Simulation summary

1. SiPCl [R3m], (0001) surface: r²SCAN+rVV10 surface energy σ 0.11 J m-2